r²SCAN predicts that Zr2VRh [P4/mmm, No. 123] has a λ at the reflectance dip of 430 nm and a reflectance at the dip of 45 %.
r²SCAN+U gives Sr2CePuO6 [P21/c] an average net Bader charge per Sr atom of 1.61 e, an average net Bader charge per Ce atom of 2.35 e, an average net Bader charge per Pu atom of 2.41 e and an average net Bader charge per O atom of -1.33 e.